Calculations on BaPdO3 (C2/m) with r2SCAN yield a mean distance from Pd to its 6 nearest neighbours of 2.016 Å.